Calculated properties

Task: estimate the LAK result for a 2D sheet of AsSSbTe2 (biaxially strained in plane by +1.5%) (remark: doubtful).
Answer: VBM depth below vacuum 6.15 eV

Task: estimate the DFT (PBEsol) result for a sheet of W3S4Se2.
Answer: VBM depth below vacuum 5.50 eV

Q: What does hybrid DFT (HSE06) give for a 2D sheet of Br2Co (at the lattice parameters of CoCl2) (remark: doubtful: this k-mesh is coarse for a metal)?
A: The VBM depth below vacuum is 6.84 eV.

Task: estimate the rev-vdW-DF2 result for a 2D sheet of ordered Sn0.5Ge0.5S (at the lattice parameters of SnGeSe2).
Answer: VBM depth below vacuum 5.49 eV

Task: estimate the DFT (r2SCAN) result for a 2D sheet of Al2H8Mg (biaxially strained in plane by +0.5%).
Answer: VBM depth below vacuum 8.17 eV

Task: estimate the revPBE result for a 2D sheet of S2Sb2SnTe2 (biaxially strained in plane by -1%) (remark: doubtful).
Answer: VBM depth below vacuum 4.31 eV

Q: What does DFT (PBE) give for a sheet of In3GaSe4 (+4.8% uniaxial strain in its plane, at right angles to a shortest lattice vector, other dimensions held)?
A: The VBM depth below vacuum is 5.82 eV.

Q: What does hybrid DFT (HSE06) give for a 2D sheet of ordered ReSe1.5S0.5 (biaxially strained in plane by +1.5%) (remark: doubtful)?
A: The VBM depth below vacuum is 5.94 eV.

Q: What does DFT (PBE) give for a 2D sheet of MoSTe (remark: doubtful)?
A: The VBM depth below vacuum is 5.43 eV.

Task: estimate the WC result for a 2D sheet of BiS3Sb (remark: doubtful).
Answer: VBM depth below vacuum 6.09 eV

Q: What does DFT (PBEsol) give for a 2D sheet of Hf2S2Se4Zr (uniaxially strained in-plane by +0.75%, normal to a shortest lattice vector)?
A: The VBM depth below vacuum is 5.66 eV.

Q: What does DFT (PBE) give for a 2D sheet of GeSe?
A: The VBM depth below vacuum is 4.56 eV.

Task: estimate the DFT (PBEsol) result for a 2D sheet of PtSe4Sn (biaxially strained in plane by -2%).
Answer: VBM depth below vacuum 5.28 eV

Q: What does DFT (PBEsol) give for a 2D sheet of GeS2?
A: The VBM depth below vacuum is 5.58 eV.

Q: What does RPBE give for a 2D sheet of Pt3S2Se6Sn (uniaxial ε = -0.8% along the shortest lattice translation)?
A: The VBM depth below vacuum is 5.29 eV.

Q: What does LAK give for a 2D sheet of ordered CdS0.5Se0.5 (remark: doubtful)?
A: The VBM depth below vacuum is 4.98 eV.

Q: What does DFT (r2SCAN) give for a 2D sheet of ordered HfTe1.5S1.5 (biaxially strained in plane by +2%) (remark: doubtful)?
A: The VBM depth below vacuum is 4.76 eV.

Task: estimate the DFT (r2SCAN) result for a 2D sheet of Bi2S3 (biaxially strained in plane by -1%).
Answer: VBM depth below vacuum 6.62 eV

Q: What does DFT (r2SCAN) give for a 2D sheet of SnTe?
A: The VBM depth below vacuum is 4.29 eV.

Task: estimate the HSE06@PBE result for a 2D sheet of SSeW (remark: doubtful).
Answer: VBM depth below vacuum 5.95 eV

Task: estimate the DFT (PBEsol) result for a sheet of PbP.
Answer: VBM depth below vacuum 5.34 eV

Task: estimate the HSE06@PBE result for a 2D sheet of BiIn3Se3Te3 (remark: doubtful).
Answer: VBM depth below vacuum 5.81 eV

Q: What does RPBE give for a 2D sheet of HfSe6TiZr (biaxially strained in plane by +1.5%)?
A: The VBM depth below vacuum is 5.46 eV.

Task: estimate the DFT (PBEsol) result for a 2D sheet of Al2GaIn3O6 (remark: doubtful).
Answer: VBM depth below vacuum 5.20 eV